When the elementary step Al(CH₂CHCH₂)(C₂H₅)₂* → Al(CH₂CHCH₂)(C₂H₅)* + C₂H₅* on RhAl(110) with mixed Al/Rh termination is calculated with harmonic transition-state theory on rev-vdW-DF2 (remark: this method missed its lab check on barriers; a bond is so stretched that an adsorbate may be little more than its pieces), the common logarithm of the rate constant of the back reaction in s⁻¹ per site, at 300 °C and unit coverages is 9.0.

When the reaction CHCHCHCHCHC* → CHCHCCHCHC* + H* on Si-terminated C49-TiSi2(021) (axes a < c < b) is calculated with harmonic transition-state theory on optB88-vdW//rev-vdW-DF2 (remark: the same calculation in rev-vdW-DF2 missed its lab check on barriers; the surface itself rearranges; the barrier may be far too high, as the path may not begin at the reactant's lowest pose), the common logarithm of the rate constant of the back reaction in s⁻¹ per site, at 300 °C and unit coverages is 2.5.

When splitting of chemisorbed SiHBr into adsorbed SiBr and a hydrogen adatom on Si-terminated MoSi₂(112) with the tetragonal structure is calculated with harmonic transition-state theory on rev-vdW-DF2 (remark: this method missed its lab check on barriers; the surface itself rearranges; the barrier may be too low, as DFT didn't follow the whole path), the common logarithm of the rate constant of the back reaction in s⁻¹ per site, at 300 °C and unit coverages is 6.4.

We ran harmonic transition-state theory on RPBE//rev-vdW-DF2 on the reaction Ru(C6H6)(chd)* → Ru(chd)* + C6H6* on Ru(0001) (chd: 1,3-cyclohexadiene) (remark: the path may rise further; only an estimate, as no saddle converged) and found that its common logarithm of the rate constant of the back reaction in s⁻¹ per site, at 300 °C and unit coverages is -15.6 and its log10 of the reactive sticking coefficient at 300 °C is -17.4.

We ran harmonic transition-state theory on RPBE//rev-vdW-DF2 on the reaction CpH* → (Cp)* + H* on Rh(111) precovered with 7.9 CO per nm² (lateral cell area: 1.01 nm²) and found that its common logarithm of the rate constant of the back reaction in s⁻¹ per site, at 300 °C and unit coverages is 6.8.

When the splitting of surface-bound SiI₃OC(CH₃)(CHC(CH₃)(O)) into surface-bound SiI₂OC(CH₃)(CHC(CH₃)(O)) and one I adatom on the CsCl-type RuSi(110) slab terminated by Ru and Si is calculated with harmonic transition-state theory on RPBE//rev-vdW-DF2 (remark: it probably has a faster way to split), the common logarithm of the rate constant of the back reaction in s⁻¹ per site, at 300 °C and unit coverages is -7.4 and the log10 of the reactive sticking coefficient at 300 °C is -17.5.

When the reaction W((CH3)3CN)(N(CH3)2)* → W((CH3)3CN)* + N(CH3)2* on W(110) is calculated with harmonic transition-state theory on RPBE//rev-vdW-DF2 (remark: a bond is so stretched that an adsorbate may be little more than its pieces; a ligand is bound by another atom than usual), the common logarithm of the rate constant of the back reaction in s⁻¹ per site, at 300 °C and unit coverages is 6.6.

We ran harmonic transition-state theory on RPBE//rev-vdW-DF2 on Mo(NH₂)Br* → Mo(NH)Br* + H* on the Mo/N-terminated β-Mo₂N(001) surface and found that its common logarithm of the rate constant of the back reaction in s⁻¹ per site, at 300 °C and unit coverages is 1.7.

We ran harmonic transition-state theory on RPBE//rev-vdW-DF2 on the reaction MoCp2Cl2* + Al(CH3)3* → MoCp2Cl* + Al(CH3)3Cl* on Mo(110) (remark: a pose with a barely broken bond is lower; the barrier may be far too high, as the path may not begin at the reactant's lowest pose; DFT didn't follow the whole path) and found that its common logarithm of the rate constant of the back reaction in s⁻¹ per site, at 300 °C and unit coverages is -13.1.

When the surface reaction RhF₂* → RhF* + F* on the Si-terminated MnP-type RhSi(011) surface (axes b < a < c) is calculated with harmonic transition-state theory on optB88-vdW//rev-vdW-DF2 (remark: the same calculation in rev-vdW-DF2 missed its lab check on barriers; a bond is so stretched that an adsorbate may be little more than its pieces; the barrier may be too low, as DFT didn't follow the whole path; no saddle, as the path falls straight to the products; a reactant or product has no intact minimum), the common logarithm of the rate constant of the back reaction in s⁻¹ per site, at 300 °C and unit coverages is -0.7.

We ran harmonic transition-state theory on optB88-vdW//rev-vdW-DF2 on Ru(PF₃)₄* → Ru(PF₃)₃* + PF₃* on Al-terminated RuAl(100) (remark: the same calculation in rev-vdW-DF2 missed its lab check on barriers; an adsorbate has partly split) and found that its common logarithm of the rate constant of the back reaction in s⁻¹ per site, at 300 °C and unit coverages is -14.1.

When the reaction CO* → C* + O* on Si-terminated CoSi2(111) precovered with 16.1 Si per nm² (lateral cell area: 1.12 nm²) is calculated with harmonic transition-state theory on r²SCAN+rVV10//rev-vdW-DF2 (remark: the same calculation in rev-vdW-DF2 missed its lab check on clean surfaces' barriers; the surface itself rearranges), the common logarithm of the rate constant of the back reaction in s⁻¹ per site, at 300 °C and unit coverages is -1.4.

We ran harmonic transition-state theory on optB88-vdW//rev-vdW-DF2 on the surface reaction H₂O(ads) + F(ads) → HF(ads) + OH(ads) on Cu(111) (remark: the same calculation in rev-vdW-DF2 missed its lab check on barriers) and found that its common logarithm of the rate constant of the back reaction in s⁻¹ per site, at 300 °C and unit coverages is 12.5.

When the bond scission of adsorbed AlHCl that gives AlH* and Cl* on iridium (111) is calculated with harmonic transition-state theory on RPBE//rev-vdW-DF2 (remark: the barrier may be far too high, as the path may not begin at the reactant's lowest pose), the common logarithm of the rate constant of the back reaction in s⁻¹ per site, at 300 °C and unit coverages is 11.3.

When the reaction SiH2N(C(CH3)(NCH3))(CH3)* → SiHN(C(CH3)(NCH3))(CH3)* + H* on Ni/Si-terminated NiSi(111) is calculated with harmonic transition-state theory on rev-vdW-DF2 (remark: this method missed its lab check on barriers; the surface itself rearranges; the barrier may be too low, as DFT didn't follow the whole path), the common logarithm of the rate constant of the back reaction in s⁻¹ per site, at 300 °C and unit coverages is 5.2.

When the reaction Al(CH3CH(CH2)CH3)3* + CuCl* → Al(CH3CH(CH2)CH3)3Cl* + Cu* on Al-terminated θ-CuAl2(001) is calculated with harmonic transition-state theory on RPBE//rev-vdW-DF2 (remark: the surface itself rearranges; only an estimate, as no saddle converged; further bonds break past the saddle), the common logarithm of the rate constant of the back reaction in s⁻¹ per site, at 300 °C and unit coverages is -1.8.